Computed values

Sr3La (space group Pm-3m) / PBEsol (remark: doubtful: the cell and its end members may not have kept one structure) / mixing enthalpy (reference states: Sr and La, both in space group Fm-3m) 184.3 meV/atom